{"compound": "an O vacancy holding two H in amorphous InGaZnO4 (cooled at 270 K/ps)", "system": "mean over sites", "method": "HSE06 (relaxed in HSE06)", "remark": "a learned potential made the glass; not checked against measurements; the RPA puts such levels lower in energy", "trap depth Ec − Et (2+/0) [eV]": -0.48, "(+2/0) charge transition level below the conduction band minimum, after any downhill hop in each charge state [eV]": -0.41}
{"compound": "hydrolytic cleavage of the Si-Si bond of SiH₂(OH)-Si(OH)₃ in liquid water (cluster model for Si)", "system": "associative pathway in pure water, 3 extra explicit H2O", "method": "r2SCAN-D4/SMD//B3LYP-D4", "remark": "this method missed its lab check", "free energy of the pre-reaction complex with respect to the isolated reactants at 25 °C [kJ/mol]": -3.7, "Gibbs free energy of the first transition state (Si-O bond formation and H transfer) relative to the separated reactants at 25 °C [kJ/mol]": 76.7, "free-energy difference at 25 °C (first intermediate, an adduct, minus separated reactants) [kJ/mol]": 74.3, "Gibbs free energy ΔG at 25 °C of the second transition state, in which the Si–Si bond breaks, referenced to infinitely separated reactants [kJ/mol]": 109.9, "G_rel of intermediate 2 after bond scission and attachment of a new group to the center (25 °C, reference: separated reactants) [kJ/mol]": 79.5, "Gibbs free energy of TS3 (3 H transfers) relative to the separated reactants at 25 °C [kJ/mol]": 67.9}